Al₂SnO₅ [Cmcm, no. 63], neutral oxygen monovacancy (next to 2 Al and 1 Sn), 48-atom host supercell, chemical potentials taken from the elemental phases; SevenNet-0 (machine-learned potential); E_form: 3.79 eV
ReSeTe, neutral Se vacancy (site 1 of 2) in a sheet, 36-atom cell, from the pure elements; r²SCAN; E_form: 3.51 eV
SrScCuTe₃ [Cmcm, no. 63], neutral copper-on-tellurium antisite (3-fold site), 36-atom host supercell, chemical potentials taken from the elemental phases; r²SCAN+SOC (remark: doubtful: it includes the strain energy of another functional's geometry); E_form: 3.71 eV
BaAu2O2 [I41/amd], neutral H interstitial, 30-atom cell, from the pure elements; SevenNet-l3i5 (machine-learned potential); E_form: 0.09 eV
Mo4SSe5Te2 [P1], neutral Se vacancy (site 5 of 5), 24-atom cell, from the pure elements; r²SCAN (remark: doubtful: it includes the strain energy of another functional's geometry); E_form: 3.10 eV
TaMo₇ [P4/mmm, no. 123], neutral molybdenum monovacancy (site 1 of 4), 32-site supercell, μ_Ta at the Ta-rich limit; GGA-PBEsol; E_form: 3.93 eV
Sn3Ge13 [Cm], neutral Ge vacancy (site 7 of 13), 48-atom cell, Sn-rich; DFT-LDA (remark: doubtful: it includes the strain energy of another functional's geometry); E_form: 2.57 eV
HfPd₉Sn₂ [P4/mmm, no. 123], neutral hafnium-on-palladium antisite (site 1 of 4), 24-atom host supercell, chemical potentials taken from the elemental phases; r²SCAN; E_form: 2.00 eV
LuPtSn [P31m, no. 157], neutral lutetium monovacancy, 27-atom host supercell, chemical potentials taken from the elemental phases; r²SCAN+D3(BJ)-ATM+SOC (remark: doubtful: it includes the strain energy of another functional's geometry); E_form: 3.75 eV
MgLa2Au3Ga4 [P-4m2], neutral Ga vacancy (site 3 of 3), 30-atom cell, from the pure elements; AM05 (remark: doubtful: it includes the strain energy of another functional's geometry); E_form: 1.49 eV
YSc₂PtGa₃Ge₂ [Amm2, no. 38], neutral germanium monovacancy, 36-atom host supercell, chemical potentials taken from the elemental phases; MACE-MPA-0 (machine-learned potential); E_form: 1.49 eV
Y₂PdAuAl₄ [Amm2, no. 38], neutral yttrium-on-aluminum antisite (5-fold site), 32-atom host supercell, chemical potentials taken from the elemental phases; r²SCAN; E_form: 1.66 eV
Ir₄NiCuGa₂ [P4/mmm, no. 123], neutral copper monovacancy, 32-atom host supercell, chemical potentials taken from the elemental phases; GGA-PBEsol; E_form: 1.01 eV
Si8CGe7 [Pmm2], neutral Ge vacancy (site 3 of 5), 32-atom cell, from the pure elements; HSE (remark: doubtful: it includes the strain energy of another functional's geometry); E_form: 3.22 eV
Sc₅SbTe₅ [P1̄, no. 2], neutral tellurium monovacancy (site 2 of 3), 33-atom host supercell, chemical potentials taken from the elemental phases; PET-OMat-S (machine-learned potential); E_form: 3.32 eV
MnSnSb2O8 [Cmmm], neutral O interstitial, 24-atom cell, from the pure elements; HSE (remark: not the ground state; doubtful: it includes the strain energy of another functional's geometry); E_form: 2.56 eV